First-principles data

Ba2ZrTiO6 (P4mm), at 6 GPa / PBEsol+U (remark: doubtful: it includes the strain energy of another functional's geometry) / enthalpy difference with respect to the Pmm2 structure: -8.70 meV per atom